Computed values

formula; symmetry; system; theory; remark; result
DyRh2PtB; P4/mmm; -; PBEsol+U; -; volume 15 Å^3/atom
SrSnS3; R-3c; -; MGGAC; -; reciprocal of the direction-averaged inverse hole effective mass 0.723 mₑ
Cs2NaAlBr6; Fm-3m; -; PBEsol; doubtful; reciprocal of the direction-averaged inverse hole effective mass 1.170 mₑ
SrMg2InSn; Fmm2; -; PBEsol; -; "unit-cell parameter a 6.581 Å; unit cell dimension b 6.589 Å; lattice parameter c 12.58 Å; theoretical density 4.501 g/cc; average nearest-neighbor distance 2.996 Å; Mg–neighbour distance averaged over the 4 closest atoms 2.907 Å"
FePb; Cmmm; -; r2SCAN+rVV10; -; "near-Fermi-level density of states (DOS, window half-width ≈ 0.4 eV) 0.551 states/eV per atom; DOS spin polarization near EF -25.37 %; maximum local spin moment 2.875 μ_B"
KScO2; P63/mmc; -; r2SCAN+D3(BJ)-ATM; -; ε(0) 15
CaIr2SiGe; I4mm; -; PBEsol; -; resistivity ρ at 300 K 14 uOhm cm
Gd2CN2O2; P-3m1; -; CHGNet 0.3.0 (machine-learned potential); -; volume 15 Å^3/atom
K2TaBiO6; Fm-3m; -; DSH; -; theoretical min. direct gap 2.840 eV
Mg3Hg2Te5; R3m; under an applied pressure of 4 GPa; HSE06; -; volume change -8.279 %
W7Ru; C2/m; -; PBEsol; -; "lowest q = 0 optical phonon frequency ν_opt (minus sign if imaginary) 108.2 cm⁻¹; electron-phonon interaction constant lambda 0.668; electron mean free path at room temperature 4.260 nm"
NbTiSi; Fmmm; -; r2SCAN; -; "electron-phonon interaction constant lambda 0.374; electron mean free path at room temperature 4.642 nm"
CsRb2InBr3Cl; Pm; +1.6% biaxial strain in (001), no Poisson relaxation; r2SCAN; without LO-TO splitting; highest-frequency Γ mode without LO–TO splitting 129 cm⁻¹
CaSbAsO6; P312; -; HSE06; -; theoretical bandgap energy 5.1 eV
ScNbV2P2; I4mm; -; r2SCAN; -; E_form -1.1 eV atom⁻¹
Fe3TiSi2; P-3m1; -; PBEsol; -; "reciprocal of the direction-averaged inverse hole effective mass 0.365 mₑ; Hill shear modulus 158.5 GPa; E_VRH 393.7 GPa; Γ-point frequency of the computational cell's topmost phonon branch 368.5 cm⁻¹; excess enthalpy over a mechanical mixture of Pm-3m FeSi and Pm-3m FeTi -175.4 meV per atom; Voigt-Reuss-Hill Poisson ratio ν_VRH 0.242"